Calculations on CaFe(NO)(CN)5·4H2O in P-1 with r²SCAN+rVV10 shifted to the HSE06 gap yield a refractive index at long wavelengths of 1.70, an electronic permittivity of 2.88, a refractive index at 589 nm of 1.73, a birefringence at long wavelengths of 0.176, a birefringence at 589 nm of 0.212 and a Abbe number of 28. Calculations on trigonal CrCdRbBr6 in No. 149 with r²SCAN+U+rVV10 shifted to the HSE06 gap yield a refractive index at long wavelengths of 1.86, an electronic permittivity of 3.47, a refractive index at 589 nm of 1.93, a birefringence at long wavelengths of 0.038, a birefringence at 589 nm of 0.049 and a Abbe number of 15. With r²SCAN+rVV10 shifted to the HSE06 gap, we obtain for cubic CaTe2 in No. 205 a refractive index at long wavelengths of 2.52, an electronic permittivity of 6.36, a refractive index at 589 nm of 2.81, an onset of direct absorption at 1 per μm of 2.64 eV, a calculated onset above band gap of 0.05 eV and an onset of direct absorption at 10 per μm of 2.78 eV. Calculations on Tl3Tb2BiSe6 in C2/m with r²SCAN+rVV10 shifted to the HSE06 gap yield a refractive index at long wavelengths of 3.07, an electronic permittivity of 9.40, a refractive index at 589 nm of 3.65, a birefringence at long wavelengths of 0.080, a birefringence at 589 nm of 0.181 and an onset of direct absorption at 1 per μm of 2.15 eV. With r²SCAN+rVV10 shifted to the HSE06 gap, we obtain for orthorhombic SnIn4Te7 in No. 31 a refractive index at long wavelengths of 2.95, an electronic permittivity of 8.71, a refractive index at 589 nm of 3.70, a birefringence at long wavelengths of 0.023, a birefringence at 589 nm of 0.196 and an onset of direct absorption at 1 per μm of 1.77 eV. With r²SCAN shifted to the HSE06 gap, we obtain for trigonal PdZn2Rb3F9 in No. 164 a refractive index at long wavelengths of 1.58, an electronic permittivity of 2.49, a refractive index at 589 nm of 1.60, a birefringence at long wavelengths of 0.012, a birefringence at 589 nm of 0.018 and a Abbe number of 36. Calculations on CsAmMo2O8 in Pccm with r²SCAN shifted to the HSE06 gap yield a refractive index at long wavelengths of 1.91, an electronic permittivity of 3.64, a refractive index at 589 nm of 1.94, a birefringence at long wavelengths of 0.037, a birefringence at 589 nm of 0.042 and a Abbe number of 37. Calculations on KAgC2 in P4/mmm with r²SCAN shifted to the HSE06 gap yield a refractive index at long wavelengths of 1.85, an electronic permittivity of 3.42, a refractive index at 589 nm of 1.93, a birefringence at long wavelengths of 0.421, a birefringence at 589 nm of 0.494 and a Abbe number of 14. With r²SCAN shifted to the HSE06 gap, we obtain for monoclinic EuKP4O12 in No. 4 a refractive index at long wavelengths of 1.59, an electronic permittivity of 2.53, a refractive index at 589 nm of 1.61, a birefringence at long wavelengths of 0.015, a birefringence at 589 nm of 0.020 and a Abbe number of 29. Calculations on monoclinic KS2O3 in No. 9 with r²SCAN shifted to the HSE06 gap yield a refractive index at long wavelengths of 1.71, an electronic permittivity of 2.92, a refractive index at 589 nm of 1.74, a birefringence at long wavelengths of 0.053, a birefringence at 589 nm of 0.057 and a Abbe number of 34. In the lab, it shows a refractive index of 1.6057 (at 589 nm, middle principal value). Calculations on tetragonal BaTe2 in No. 140 with r²SCAN+rVV10 shifted to the HSE06 gap yield a refractive index at long wavelengths of 2.73, an electronic permittivity of 7.46, a refractive index at 589 nm of 3.30, a birefringence at long wavelengths of 0.531, a birefringence at 589 nm of 0.923 and an onset of direct absorption at 1 per μm of 2.01 eV. Calculations on monoclinic TaPa2Na3N6 in No. 12 with r²SCAN shifted to the HSE06 gap yield a refractive index at long wavelengths of 2.54, an electronic permittivity of 6.44, a refractive index at 589 nm of 2.71, a birefringence at long wavelengths of 0.513, a birefringence at 589 nm of 0.624 and a Abbe number of 10. Calculations on double perovskite MgPb2TeO6 in No. 225 with r²SCAN shifted to the HSE06 gap + spin-orbit coupling yield a refractive index at long wavelengths of 2.27, an electronic permittivity of 5.14, a refractive index at 589 nm of 2.35, a Abbe number of 21, an onset of direct absorption at 1 per μm of 3.96 eV and a calculated onset above band gap of 0.00 eV. With r²SCAN shifted to the HSE06 gap, we obtain for triclinic MgCuAg2Cl6 in No. 1 a refractive index at long wavelengths of 2.08, an electronic permittivity of 4.32, a refractive index at 589 nm of 2.41, a birefringence at long wavelengths of 0.394, a birefringence at 589 nm of 0.661 and an onset of direct absorption at 1 per μm of 1.99 eV. With r²SCAN+rVV10 shifted to the HSE06 gap, we obtain for cubic GdNaCs2At6 in No. 225 a refractive index at long wavelengths of 1.95, an electronic permittivity of 3.79, a refractive index at 589 nm of 2.01, a Abbe number of 19, an onset of direct absorption at 1 per μm of 3.53 eV and a calculated onset above band gap of 0.08 eV. With r²SCAN+rVV10 shifted to the HSE06 gap, we obtain for monoclinic HfAgCsSe3 in No. 11 a refractive index at long wavelengths of 2.58, an electronic permittivity of 6.66, a refractive index at 589 nm of 2.89, a birefringence at long wavelengths of 0.237, a birefringence at 589 nm of 0.437 and an onset of direct absorption at 1 per μm of 1.78 eV. Calculations on AlTe in P63/mmc with r²SCAN+rVV10 shifted to the HSE06 gap yield a refractive index at long wavelengths of 2.74, an electronic permittivity of 7.51, a refractive index at 589 nm of 3.03, a birefringence at long wavelengths of 0.175, a birefringence at 589 nm of 0.200 and an onset of direct absorption at 1 per μm of 2.76 eV. Calculations on hexagonal NaAsO3NH3 in No. 173 with r²SCAN shifted to the HSE06 gap yield a refractive index at long wavelengths of 1.63, an electronic permittivity of 2.65, a refractive index at 589 nm of 1.64, a birefringence at long wavelengths of 0.072, a birefringence at 589 nm of 0.075 and a Abbe number of 55. With r²SCAN+rVV10 shifted to the HSE06 gap, we obtain for trigonal ReLiRbBr6 in No. 163 a refractive index at long wavelengths of 1.89, an electronic permittivity of 3.58, a refractive index at 589 nm of 1.97, a birefringence at long wavelengths of 0.027, a birefringence at 589 nm of 0.048 and a Abbe number of 13. Calculations on rhombohedral UInTl2I6 in No. 146 with r²SCAN+U shifted to the HSE06 gap yield a refractive index at long wavelengths of 2.12, an electronic permittivity of 4.48, a refractive index at 589 nm of 2.25, a birefringence at long wavelengths of 0.028, a birefringence at 589 nm of 0.031 and a Abbe number of 9.5. With r²SCAN+rVV10 shifted to the HSE06 gap, we obtain for hexagonal SnKP in No. 186 a refractive index at long wavelengths of 2.86, an electronic permittivity of 8.17, a refractive index at 589 nm of 3.42, a birefringence at long wavelengths of 0.356, a birefringence at 589 nm of 0.476 and an onset of direct absorption at 1 per μm of 1.87 eV. Calculations on tetragonal IrNiBiO6 in No. 102 with r²SCAN+U shifted to the HSE06 gap yield a refractive index at long wavelengths of 3.10, an electronic permittivity of 9.62, a refractive index at 589 nm of 3.94, a birefringence at long wavelengths of 0.565, a birefringence at 589 nm of 0.054 and an onset of direct absorption at 1 per μm of 1.55 eV. Calculations on triclinic BaFe2P4O14 in No. 2 with r²SCAN+U shifted to the HSE06 gap yield a refractive index at long wavelengths of 1.69, an electronic permittivity of 2.86, a refractive index at 589 nm of 1.72, a birefringence at long wavelengths of 0.039, a birefringence at 589 nm of 0.044 and a Abbe number of 30. Calculations on monoclinic SnAlBrCl4 in No. 12 with r²SCAN+rVV10 shifted to the HSE06 gap yield a refractive index at long wavelengths of 1.82, an electronic permittivity of 3.30, a refractive index at 589 nm of 1.87, a birefringence at long wavelengths of 0.056, a birefringence at 589 nm of 0.059 and a Abbe number of 20. Calculations on Sr2CaBN3 in P4/mmm with r²SCAN shifted to the HSE06 gap yield a refractive index at long wavelengths of 2.22, an electronic permittivity of 4.93, a refractive index at 589 nm of 2.43, a birefringence at long wavelengths of 0.463, a birefringence at 589 nm of 0.584 and an onset of direct absorption at 1 per μm of 2.23 eV. With r²SCAN+rVV10 shifted to the HSE06 gap, we obtain for tetragonal LuOI in No. 129 a refractive index at long wavelengths of 2.17, an electronic permittivity of 4.71, a refractive index at 589 nm of 2.23, a birefringence at long wavelengths of 0.133, a birefringence at 589 nm of 0.151 and a Abbe number of 27. Calculations on triclinic ScPSe4 in No. 2 with r²SCAN+rVV10 shifted to the HSE06 gap yield a refractive index at long wavelengths of 2.68, an electronic permittivity of 7.20, a refractive index at 589 nm of 3.02, a birefringence at long wavelengths of 0.321, a birefringence at 589 nm of 0.504 and an onset of direct absorption at 1 per μm of 1.94 eV. Calculations on orthorhombic NpGaBr4 in No. 74 with r²SCAN+rVV10 shifted to the HSE06 gap yield a refractive index at long wavelengths of 1.93, an electronic permittivity of 3.73, a refractive index at 589 nm of 2.00, a birefringence at long wavelengths of 0.108, a birefringence at 589 nm of 0.148 and a Abbe number of 17. With r²SCAN+rVV10 shifted to the HSE06 gap, we obtain for rhombohedral Sn2AgTeS3 in No. 166 a refractive index at long wavelengths of 3.05, an electronic permittivity of 9.31, a refractive index at 589 nm of 3.42, a birefringence at long wavelengths of 0.116, a birefringence at 589 nm of 0.002 and an onset of direct absorption at 1 per μm of 1.33 eV. With r²SCAN+U+rVV10 shifted to the HSE06 gap, we obtain for RbSrMnBr5 in C2/c a refractive index at long wavelengths of 1.69, an electronic permittivity of 2.85, a refractive index at 589 nm of 1.72, a birefringence at long wavelengths of 0.018, a birefringence at 589 nm of 0.020 and a Abbe number of 34. Calculations on tetragonal Cu2CaF8 in No. 97 with r²SCAN shifted to the HSE06 gap yield a refractive index at long wavelengths of 1.63, an electronic permittivity of 2.66, a refractive index at 589 nm of 1.67, a birefringence at long wavelengths of 0.133, a birefringence at 589 nm of 0.148 and a Abbe number of 22. With r²SCAN+U shifted to the HSE06 gap, we obtain for triclinic CrZnSF5 in No. 1 a refractive index at long wavelengths of 1.65, an electronic permittivity of 2.71, a refractive index at 589 nm of 1.69, a birefringence at long wavelengths of 0.188, a birefringence at 589 nm of 0.232 and an onset of direct absorption at 1 per μm of 2.72 eV.